DFT results

With rVV10, we obtain for HfSnPtS6 in P3m1 a hole eff. mass (directional harmonic avg.) of 1.345 m_0, a Voigt–Reuss–Hill shear modulus of 25.72 GPa, an isotropic Young's modulus in the Voigt–Reuss–Hill (VRH) scheme of 64.28 GPa, a C11 of 144.8 GPa and a C12 of 37.03 GPa.